Calculated properties

Crystal, Case, Theory, Remark, "Mo 3d5/2 binding energy (referenced to the Fermi level, calibrated to one measured line) [eV]", Mo 3d5/2 BE shift from the substrate signal [eV]
bare Mo(110), "surface Mo atom (bonded to 10 Mo, and to Cl of the adsorbate; level with the adsorbate-free surface's top heavy atom; one of 7 alike) beside reacted NbCl5 (split into Cl2Nb (on Mo) and 3 × Cl (on Mo)), coverage 0.89 per nm²", PBEsol ΔSCF on r2SCAN+rVV10 geometries, "its lab check passed, but had no case like this; other products may be lower", 227.74, -0.16